PBEsol ΔSCF on r2SCAN geometries predicts that a substitutional Y impurity at the La site complexed with a substitutional F impurity at the O site (YLa–FO) in hexagonal lanthanum oxide (charge +1, on the O site with 6 La at 2.73 Å, atom: F with 5 La at 2.76 to 2.85 Å, 1 Y at 2.86 Å and 6 O at 3.01 to 3.12 Å, part of the defect) (remark: such values missed their lab check, which had only other elements) has a F 1s core-level binding energy shift relative to substitutional F on the O site in charge state +1 of -0.12 eV.

HISS gives a substitutional Se impurity at the O site (SeO) in bixbyite indium oxide (total magnetic moment 1 μB for q = +3 and 0 μB for q = +2, metastable configuration at q = +3) (remark: it has rearranged away from the named sites; one charge is never the lowest (negative U); such values missed their lab check) a lattice relaxation energy in charge state +3, starting from the relaxed structure of charge state +2 of 0.79 eV, a Huang–Rhys factor in charge state +3, starting from the geometry of charge state +2 of 27, a ħω_eff, charge state q = +3, along the +3/+2 configuration coordinate of 24 meV, a lattice relaxation energy in charge state +2, starting from the relaxed structure of charge state +3 of 0.96 eV, a Huang–Rhys factor in charge state +2, starting from the geometry of charge state +3 of 30 and a ħω_eff, charge state q = +2, along the +3/+2 configuration coordinate of 27 meV.

r2SCAN+rVV10 with HSE06 band edges gives a substitutional Si impurity at the Se site (SiSe) in triclinic Ge4Se3S (P-1) (ordered alloy, site 2i (3 × Ge, avg. 2.57 Å), optimal growth for this defect, Δμ(Si) = -1.06 eV, Δμ(Se) = -0.48 eV vs. pure elements) (remark: not checked against measurements) a formation energy at the VBM for charge state -2 of 4.25 eV and a ΔHf (EF = E_VBM + Eg/2) of 2.80 eV.

HSE06-D3(BJ)//r2SCAN+rVV10 predicts that the etch step H2O2(g) → H2O (near the surface, with no covalent bond to it) + O (on a further Si), with the surface's Si-Si parted, and Si-H formed (the first reaction of H2O2 near the Si-Si back bond of (*Si)3Si(OH)) on Si(111), with one H on each top Si atom (1.15 nm² cell) (remark: its k-points omit Γ, so the gap may be too wide) has a theoretical initial thin-slab band gap including surface states of 1.84 eV, a position of the slab's highest filled level prior to reaction, with the vacuum level set to zero of -5.22 eV, a LUMO level of the slab before the etch step (E_vac = 0) of -3.37 eV, a theoretical E_gap (thin slab, incl. surface states, TS) of 0.66 eV and a theoretical thin-slab energy gap with the products still on the surface, taking surface states into account of 1.83 eV.